Simulation summary

At the DFT (LDA) level, the (0 1 0) surface plane of In3PSb2 (Imm2) (13.4 Å thick film) (remark: doubtful: it includes the strain energy of another functional's geometry) shows a surface energy per unit area of 0.52 J/m^2.
At the DFT-r2SCAN level, neutral interstitial O (O_i) in alpha-germanium nitride (28-atom supercell) shows a greatest distance moved by any host atom of 0.431 angstrom.
According to DFT-r2SCAN, AcOCl (P4/nmm) has a static dielectric constant of 13.2.
At the revPBE level, ordered CdSe0.75S0.25 (Pm-3m) (remark: doubtful: it includes the strain energy of another functional's geometry) shows a ΔH_mix relative to CdS (Fm-3m) and CdSe (Fm-3m) of 10.79 meV per atom.
According to DFT (LDA), a neutral Ge-on-Si antisite (next to 2 Ge and 2 Sn) in SnGeSi4 (P21) (24-atom cell) (remark: doubtful: it relaxed to a cell whose proportions differ from the given one's by over 8%) has a computed widest gap in the density of states around EF of 0.277 eV and a computed occupied-unoccupied gap of 0.277 eV.
According to r2SCAN+D4, a neutral P vacancy (VP) in BiCa4OP (I4mm) (35-atom cell, μi = μi(pure element)) (remark: doubtful: it includes the strain energy of another functional's geometry) has a formation energy of 4.63 eV.
According to DFT-PBE, the (11-20) surface plane of ordered Sc0.75In0.25N (R-3m) (8.1 Å thick film) has a VBM depth below vacuum of 3.73 eV.
At the DFT-PBEsol level, WMo2C3 (tungsten molybdenum carbide) (P-6m2) shows an average DOS within approximately ±0.4 eV of the Fermi level of 0.212 states/eV per atom.